crystal	symmetry	functional	wavelength (dip in reflectance) [nm]	reflectance (dip in reflectance) [%]
V4Mo3Ir	P4/mmm, #123	r2SCAN	400	57
Sc6SiTe3S2	C2/m	r2SCAN	440	30
LaCu2P2	P-3m1, #164	r2SCAN	660	32
Sr3CaAu6Sn4	R-3m, #166	r2SCAN	500	54
Ti2TaPt5	Ibam	r2SCAN	530	51
Ca3YSe4	Cmmm, #65	r2SCAN+rVV10	740	3
HfNiZnAl	F-43m, #216	r2SCAN	500	39
Sr3Nb4O12	Im-3, #204	r2SCAN	600	0.0